Calculated properties

* α-cristobalite SiO2(101) with 4.9 single silanols per nm², C atom (in C2H3Cl2HfO2; bonded to 2 O and C) of the adsorbed product of the step O-HfCl3* + AcOH → O-HfCl2(OAc)* + HCl (earlier: HfCl4 binds at O-H and loses Cl as HCl), coverage 0.61 per nm²: PBEsol ΔSCF on r²SCAN+rVV10 geometries (remark: its lab check passed, but had no case like this; the product may have lower forms; less sure, as electrons probably drifted into a level that the hole pulls down) C 1s BE (vs. E_vac of the adsorbate-free surface, one-point calibration to experiment) 294.81 eV